Simulation summary

| Compound | Space group | Case | Method | Remark | Result |
|---|---|---|---|---|---|
| ordered Ga0.5Al0.5Sb | No. 115 | Bi-on-Al substitution, ordered phase of the alloy | hybrid DFT (HSE06) | - | lowest value of q among the stable charge states 0.00 e |
| InF3(01-12) facet | - | ligand transfer F* + Si(CH3)3(NMe2) → NMe2* + SiF(CH3)3, which hands NMe2 to a top In atom (originally bonded to 6 F), in-plane supercell area: 1.17 nm2 | r2SCAN+rVV10 | - | equilibrium length of the newly formed N-In bond in the optimized product structure 2.23 Å |
| a-InGaZnO4 | - | reaction Zn-O + NH3 → Zn-NH2 + H-O of one molecule with one Zn-O bond, at one 1.97 Å bond picked for a low transition state, with the attacked Zn bonded to 5 O, and the leaving O to 2 Zn, 1 Ga and 1 In at angles of 91°, 104° and 148° to the bond | rev-vdW-DF2 on r2SCAN+rVV10 geometries | the same calculation in r2SCAN+rVV10 missed its lab check on reaction energies; a learned potential made the glass; other bonds change too; the search is unsure in glasses with a metal; the attacked bond doesn't fully break; includes a lasting rearrangement of the glass | energy of reaction from the separated gas molecule and glass, negative when energetically favored -0.06 eV |
| subsurface B migration toward the (100) surface of Cu | - | 1.7 B atoms/nm², from the lowest-energy site at a depth of 2.15–4.3 Å to the lowest-energy site within 2.15 Å below the surface | rev-vdW-DF2 + harmonic transition-state theory | not checked against measurements; a whole plane shifted sideways, so it may depend on the slab's size | log₁₀(k/s⁻¹) at 200 °C 6.9; log₁₀(k/s⁻¹) at 300 °C 8.0; log₁₀(k/s⁻¹) at 400 °C 8.8 |